Ta4AuC2As in P-6m2
functional: MS-PBEl
calculated energy band gap: 0.00 eV